Task: estimate the MACE-MPA-0+D3(BJ) (machine-learned potential) result for YCoO3 (R-3c).
Answer: atomic volume 10.7 Å^3/atom

Q: What does DFT (PBEsol) give for a (100)-oriented surface of ordered In0.2Ga0.4Al0.4P (Imm2) (5.9 Å film)?
A: The surface energy is 0.93 J m-2.

Q: What does r2SCAN meta-GGA give for the (001) surface of CoIr2 (C2/c) (8.6 Å film)?
A: The average DOS within approximately ±0.2 eV of the Fermi level is 1.154 states/eV per atom and the near-E_F spin polarization is -16.85 %.

Q: What does PBE0@PBE give for ilmenite NaSbO3 (R-3)?
A: The calculated energy gap is 5.03 eV.
Experimentally, it has a band gap of 3.6 eV (ilmenite).